Q: What does r²SCAN ΔSCF on r²SCAN+rVV10 geometries give for a Cl atom (in Cl3Mo; bonded to Mo; accepting an H bond from O; one of 3 alike) of the adsorbed product of the step O-H* + O-MoCl4* → (O)2MoCl3* + HCl (earlier: MoCl5 binds at O-H and loses Cl as HCl) on amorphous SiO₂ with 4.1 OH groups/nm² (coverage = 0.69/nm2) (remark: not checked against measurements; one small patch, and a learned potential made the glass; the surface is metastable, as it has a lower form; the product may have lower forms)?
A: The Cl 2p3/2 XPS chemical shift referenced to the Cl atom bonded to H in the free HCl molecule is -2.50 eV, the Cl 2p3/2 BE shift, initial-state part (reference: Cl bonded to H in gas-phase HCl) is 0.03 eV and the core-hole screening part of the Cl 2p3/2 CLS relative to Cl bonded to H in an isolated HCl molecule is -2.53 eV.

Q: What does r²SCAN+rVV10 on rev-vdW-DF2 geometries give for an ordered monolayer of the phosphonic acid C10H6F17O3P (R-PO(OH)2 → RPO3H* + ½ H2, R = 1H,1H,2H,2H-perfluorodecyl) on unmodified palladium (111) (coverage 3.81 molecules nm⁻², 1 per surface cell) (remark: not checked against measurements; r2SCAN+rVV10's magnetism here may be an artefact)?
A: The grafting energy per molecule from the vapour onto the ungrafted surface (favourable when negative) is -2.05 eV and the substrate work function before coating is 5.33 eV.

Q: What does RPBE ΔSCF on r²SCAN+rVV10 geometries give for an N atom (bonded to 2 C and Ta, and to Ir of the surface; one of 3 alike) of intact adsorbed Ta(NMe2)5 on Ir(111) (clean surface) (coverage = 0.98/nm2) (remark: not checked against measurements; partly dissociated, with a bond stretched by over 18%)?
A: The core-level N 1s binding-energy shift (relative to N bonded to 2 C and Ta in gaseous Ta(NMe2)5, a mean over 5 such atoms, after adding the adsorbate-free surface's work function) is 1.07 eV.

Q: What does RPBE on r²SCAN geometries give for vacancy-mediated Cu diffusion in rhodium aluminide [Pm-3m, No. 221] (substitutional on the Al site, paired with an Al vacancy, chemical potentials limited by the elemental phases or spontaneous vacancy formation, competing compounds neglected) (remark: the same calculation in r2SCAN missed its lab check; diffusion in real samples may be far faster)?
A: The activation energy of diffusion with equilibrium vacancies, Rh-rich is 2.27 eV and the activation energy of diffusion with equilibrium vacancies, Al-rich is 3.85 eV.

Q: What does r²SCAN on HSE06 geometries give for a Ga vacancy neighboring a substitutional Si impurity at the Ga site (V_{Ga}–Si_{Ga}) in cubic gallium phosphide (charge 0, spin 1, about Cs symmetry, nucleus: P with 3 Ga at 2.33 to 2.35 Å, 3.59 Å from the atom with the most spin) (remark: the isotropic part lacks core polarization)?
A: The isotropic ³¹P hyperfine coupling constant is 182 MHz and the ³¹P dipolar HFC A_dip (A∥ = A_iso + 2A_dip) is 23.8 MHz.

Task: estimate the HSE06-D3(BJ)//r²SCAN+rVV10 with a ωB97M-V cluster correction result for the etch step (*Ge)(*GeF)(*Si)SiF + H(g) → (*Ge)(*GeF)SiHF + *Si• (H• breaking the Si-Si back bond) on Si0.5Ge0.5(100)-(2×1), with one F on each dimer atom (at a site with one Si that starts bonded to F at 1.59, Si at 2.35, Ge at 2.39 and Ge at 2.47 Å, whose 2.35 Å bond breaks, 1.22 nm² cell) (remark: not checked against measurements; one random arrangement of the alloy).
Answer: energy of the product state with respect to the non-interacting reactants -1.13 eV

Q: What does harmonic transition-state theory on r²SCAN+rVV10//rev-vdW-DF2 give for the reaction RhCl(CO)2* → Rh(CO)2* + Cl* on Si-terminated MnP-type RhSi(011) (axes b < a < c) precovered with 3.8 N(CH3)2 per nm² (in-plane cell area 1.58 nm²) (remark: the same calculation in rev-vdW-DF2 missed its lab check on clean surfaces' barriers; the saddle has no imaginary mode on a rigid slab; may be too fast, as any rise to the separated fragments isn't counted)?
A: The 200 °C forward rate constant, log10(k/s⁻¹) is 9.5, the 300 °C forward rate constant, log10(k/s⁻¹) is 10.2, the 400 °C forward rate constant, log10(k/s⁻¹) is 10.6 and the log₁₀ of the reaction probability per gas-surface collision at 300 °C, without blocking by the layer is 0.0.

Task: estimate the BEEF-vdW on rescaled rev-vdW-DF2 geometries result for one Ge atom filling a single Ni vacancy 1.6 Å beneath the Ni/Si-terminated (010) facet of NiSi (lattice constants ordered b < a < c, germanium displaced from the site upon relaxation) (remark: the same calculation in rev-vdW-DF2 missed its lab check on pure metals; metastable, as a structure with a displaced host atom lies lower).
Answer: Ge-on-Ni substitutional formation energy E_form with chemical potentials from the elemental solids (Ni ferromagnetic) 2.27 eV and energy of the impurity at this site relative to the same kind of site 5.0 Å deep (negative means more stable here) -0.82 eV